DFT results

RPBE//rev-vdW-DF2 gives Cl transfer to the surface (SiHCl3* → SiHCl2* + Cl*) on the Si-terminated (112) slab of tetragonal MoSi2 with a preadsorbed Br layer of 6.5 atoms nm⁻² (1.24 nm² of surface per periodic cell) (remark: the layer has a lower arrangement that the search missed; the barrier may be too high, as the path starts above the reactants' lowest state; the surface itself rearranges; counts from the reactant's rearranged layer; the top may be too high, as its layer is in a higher form than the reactant's) an energy of the transition state relative to the gas-phase reactant of 3.80 eV.